First-principles data

r2SCAN meta-GGA run on Y-Pd-Ga compound Y2PdGa (space group No. 11) finished: formation energy per atom = -0.8 eV/atom
r2SCAN+rVV10 run on CaIn7 (space group Fm-3m) finished: formation energy per atom = -0.2 eV/atom
r2SCAN meta-GGA run on HfTa3C2 (hafnium tantalum carbide) (space group No. 156) finished: formation energy per atom = -0.7 eV/atom
r2SCAN meta-GGA run on V3Sb (vanadium antimonide) (space group No. 221) finished: formation energy per atom = -0.1 eV/atom
r2SCAN meta-GGA run on CaMg2N2 (calcium magnesium nitride) (space group No. 164) finished: formation energy per atom = -1.0 eV/atom
r2SCAN meta-GGA run on SrMgF4 (strontium magnesium fluoride) (space group No. 36) finished: formation energy per atom = -4.0 eV/atom
HSE06 hybrid DFT run on Y2Zr5O13 (yttrium zirconium oxide) (space group No. 1), non-spin-polarized finished: formation energy per atom = -3.6 eV/atom
r2SCAN+rVV10 run on AuGeTe (space group No. 156) finished: formation energy per atom = 0.0 eV/atom
r2SCAN meta-GGA run on La-Pd-Sn compound La3Pd2Sn3 (space group No. 63) finished: formation energy per atom = -1.0 eV/atom
r2SCAN meta-GGA run on Tb3P2S (space group No. 71) finished: formation energy per atom = -2.1 eV/atom
HSEsol run on Cu2CdSnSeS3 (space group No. 8) finished: formation energy per atom = -0.5 eV/atom
r2SCAN+rVV10 run on NbFeGe (niobium iron germanide) (space group No. 189) finished: formation energy per atom = -0.4 eV/atom
r2SCANh run on GaO (gallium oxide) (space group No. 44) finished: formation energy per atom = -1.8 eV/atom
r2SCAN meta-GGA run on Fe3InSn2 (space group P6/mmm) finished: formation energy per atom = 0.1 eV/atom
r2SCAN meta-GGA run on YPd5Sn (space group P4/mmm) finished: formation energy per atom = -0.7 eV/atom
r2SCAN+rVV10 run on NdMo6Se4S4 (space group R3), no spin finished: formation energy per atom = -1.0 eV/atom